Computed values

Q: What does r²SCAN give for monoclinic Cd2Ca3Se4Te [Cm]?
A: The volume is 26.4 Å3/atom.

Q: What does GGA-PBEsol give for monoclinic titanium dioxide (TiO2) [C2/m] (remark: doubtful: two programs disagree under PBEsol)?
A: The highest Γ-point phonon frequency of the simulation cell is 789.0 cm⁻¹.

Task: estimate the r²SCAN+D3(BJ) result for hexagonal ordered GaTe0.5Se0.5 [P-6m2].
Answer: volume 27.4 Å3/atom

Q: What does HSE give for Cu2ZnSiSSe3 [Cm] (-0.8% biaxial strain in the (001) plane) (remark: without LO-TO splitting)?
A: The highest Γ-point phonon frequency is 476 cm⁻¹.

Task: estimate the PET-OMat-S (machine-learned potential) result for Ta4CoSi [I422] (+0.8% uniaxial strain along [110]).
Answer: min. optical phonon freq. at Γ (imag. as negative) 71.72 cm⁻¹

Task: estimate the HSE result for orthorhombic Mo2HfTaP4 [Amm2].
Answer: ΔHf -0.93 eV/atom

Q: What does PBEsol+DMFT give for orthorhombic Pd2SO [Fmmm]?
A: The largest paramagnetic-state d-shell local moment at long times is 0.035 μB and the max. d-shell μ_inst is 0.883 μB.

Task: estimate the GW (G0W0 from r²SCAN) result for trigonal Cu3RbSe2 [P-3m1].
Answer: calculated minimum direct band gap 2.078 eV

Q: What does HSE give for Cu3Au-type SnPt3 (ε_biax = -1% in the (001) plane)?
A: The mean density of states in a window of roughly ±0.2 eV centred on EF is 0.220 states/eV per atom, the average band velocity magnitude at EF is 3.777 10⁵ m/s, the elastic strain energy is 3.025 meV atom⁻¹ and the mean biaxial stress (tension positive) is -2.974 GPa.

Task: estimate the HSE result for ZrSi2 [Cmcm] (-1.5% uniaxial strain along [100]).
Answer: mean density of states in a window of roughly ±0.2 eV centred on EF 0.204 states/eV per atom, elastic strain energy 2.606 meV atom⁻¹ and applied uniaxial stress (σ > 0 for tension) -3.459 GPa

Q: What does HSE give for tetragonal AlNi2AgO4 [I-42m]?
A: The max. atomic spin moment ms is 1.705 μB.

Q: What does DFT-LDA give for tetragonal ZnIrSr2C [P4/mmm] (at the lattice parameters of Sr2IrAuC)?
A: The mean density of states in a window of roughly ±0.2 eV centred on EF is 0.501 states/eV per atom.